Mg2CdSe3 (C2/m) by DFT-PBEsol (remark: doubtful: a label or description may not fit the structure that was computed) => ΔE_mix vs. P3121 CdSe and P3121 MgSe 17.26 meV atom⁻¹
Cd2MgSe3 (C2) by DFT-HSE06 (remark: doubtful: a label or description may not fit the structure that was computed) => ΔE_mix vs. P3121 CdSe and P3121 MgSe 34.42 meV atom⁻¹